CsK3Ag2P2 (space group Pm); r²SCAN + spin-orbit coupling; spin splitting of the valence band: 3 meV; energy separation of the spin-split conduction bands: 0.00 meV; spin-splitting strength α in the conduction band: 0.16 eV Å
monoclinic ordered K<sub>0.5</sub>Li<sub>0.5</sub>ZnBr<sub>3</sub> (space group C2/c); r²SCAN + spin-orbit coupling; spin splitting of the valence band: 0.00 meV; VB spin-splitting coefficient α: 0.00 eV Å; energy separation of the spin-split conduction bands: 0.00 meV; spin-splitting strength α in the conduction band: 0.00 eV Å
rhombohedral BaSnO<sub>3</sub> (space group R-3m); r²SCAN + spin-orbit coupling; spin splitting of the valence band: 0.00 meV; VB spin-splitting coefficient α: 0.00 eV Å; energy separation of the spin-split conduction bands: 0.00 meV; spin-splitting strength α in the conduction band: 0.00 eV Å
C13H15NO2 (space group P-1); r²SCAN + spin-orbit coupling; spin splitting of the valence band: 0.00 meV; VB spin-splitting coefficient α: 0.00 eV Å; energy separation of the spin-split conduction bands: 0.00 meV; spin-splitting strength α in the conduction band: 0.00 eV Å
NaHF2 (space group R-3m); r²SCAN + spin-orbit coupling; spin splitting of the valence band: 0.00 meV; VB spin-splitting coefficient α: 0.00 eV Å; energy separation of the spin-split conduction bands: 0.00 meV; spin-splitting strength α in the conduction band: 0.00 eV Å
rhombohedral FrK<sub>2</sub>Au<sub>3</sub>Bi<sub>2</sub> (space group R-3m); r²SCAN + spin-orbit coupling; spin splitting of the valence band: 0.00 meV; VB spin-splitting coefficient α: 0.00 eV Å; energy separation of the spin-split conduction bands: 0.00 meV; spin-splitting strength α in the conduction band: 0.00 eV Å
monoclinic C<sub>6</sub>H<sub>22</sub>Cl<sub>7</sub>N<sub>4</sub>Rh (space group C2/c); r²SCAN + spin-orbit coupling; spin splitting of the valence band: 0.00 meV; VB spin-splitting coefficient α: 0.00 eV Å; energy separation of the spin-split conduction bands: 0.00 meV; spin-splitting strength α in the conduction band: 0.00 eV Å
Sr2PbBiP (space group P21/m); r²SCAN + spin-orbit coupling; spin splitting of the valence band: 0.00 meV; VB spin-splitting coefficient α: 0.00 eV Å; energy separation of the spin-split conduction bands: 0.00 meV; spin-splitting strength α in the conduction band: 0.00 eV Å
tetragonal ordered Hf<sub>0.5</sub>Ti<sub>0.5</sub>GeO<sub>4</sub> (space group I-4m2); r²SCAN + spin-orbit coupling; spin splitting of the valence band: 0.00 meV; energy separation of the spin-split conduction bands: 0.00 meV
orthorhombic SiH<sub>2</sub>Br<sub>2</sub> (space group Fdd2); r²SCAN + spin-orbit coupling; spin splitting of the valence band: 0.00 meV; VB spin-splitting coefficient α: 0.08 eV Å; energy separation of the spin-split conduction bands: 16 meV
Cs2PoI6 (space group Fm-3m); r²SCAN + spin-orbit coupling; spin splitting of the valence band: 0.00 meV; VB spin-splitting coefficient α: 0.00 eV Å; energy separation of the spin-split conduction bands: 0.00 meV; spin-splitting strength α in the conduction band: 0.00 eV Å
rhombohedral K<sub>3</sub>Ag<sub>3</sub>CdBr<sub>8</sub> (space group R-3m); r²SCAN + spin-orbit coupling; spin splitting of the valence band: 0.00 meV; VB spin-splitting coefficient α: 0.00 eV Å; energy separation of the spin-split conduction bands: 0.00 meV; spin-splitting strength α in the conduction band: 0.00 eV Å
RbNaAu2Se2 (space group Amm2); r²SCAN + spin-orbit coupling; spin splitting of the valence band: 0.00 meV; energy separation of the spin-split conduction bands: 2 meV
monoclinic SrCuN (space group C2/c); r²SCAN + spin-orbit coupling; spin splitting of the valence band: 0.00 meV; VB spin-splitting coefficient α: 0.00 eV Å; energy separation of the spin-split conduction bands: 0.00 meV; spin-splitting strength α in the conduction band: 0.00 eV Å
RbK(NO3)2 (space group C2/c); r²SCAN + spin-orbit coupling; spin splitting of the valence band: 0.00 meV; VB spin-splitting coefficient α: 0.00 eV Å; energy separation of the spin-split conduction bands: 0.00 meV; spin-splitting strength α in the conduction band: 0.00 eV Å
orthorhombic Mg<sub>2</sub>(PO<sub>4</sub>)Cl (space group Pna2<sub>1</sub>); r²SCAN + spin-orbit coupling; spin splitting of the valence band: 1 meV; energy separation of the spin-split conduction bands: 0.00 meV
(NH4)2C4O4 (space group P21/c); r²SCAN + spin-orbit coupling; spin splitting of the valence band: 0.00 meV; VB spin-splitting coefficient α: 0.00 eV Å; energy separation of the spin-split conduction bands: 0.00 meV; spin-splitting strength α in the conduction band: 0.00 eV Å
tetragonal Pb<sub>2</sub>TiGeO<sub>6</sub> (space group P4mm); r²SCAN + spin-orbit coupling; spin splitting of the valence band: 0.00 meV; energy separation of the spin-split conduction bands: 0.00 meV
cubic Cs<sub>2</sub>LiYF<sub>6</sub> (space group Fm-3m); r²SCAN + spin-orbit coupling; spin splitting of the valence band: 0.00 meV; VB spin-splitting coefficient α: 0.00 eV Å; energy separation of the spin-split conduction bands: 0.00 meV; spin-splitting strength α in the conduction band: 0.00 eV Å
Al2CO (space group I-42d); r²SCAN + spin-orbit coupling; spin splitting of the valence band: 1 meV; energy separation of the spin-split conduction bands: 0.00 meV
rhombohedral K<sub>2</sub>Sn(NH<sub>2</sub>)<sub>6</sub> (space group R-3); r²SCAN + spin-orbit coupling; spin splitting of the valence band: 0.00 meV; VB spin-splitting coefficient α: 0.00 eV Å; energy separation of the spin-split conduction bands: 0.00 meV; spin-splitting strength α in the conduction band: 0.00 eV Å
triclinic Ag<sub>4</sub>SF (space group P-1); r²SCAN + spin-orbit coupling; spin splitting of the valence band: 0.00 meV; VB spin-splitting coefficient α: 0.00 eV Å; energy separation of the spin-split conduction bands: 0.00 meV; spin-splitting strength α in the conduction band: 0.00 eV Å
14H-SiC (space group P3m1); r²SCAN + spin-orbit coupling; spin splitting of the valence band: 0.00 meV; energy separation of the spin-split conduction bands: 0.00 meV
CdZn2O3 (space group Cc); r²SCAN + spin-orbit coupling; spin splitting of the valence band: 1 meV; VB spin-splitting coefficient α: 0.09 eV Å; energy separation of the spin-split conduction bands: 0.00 meV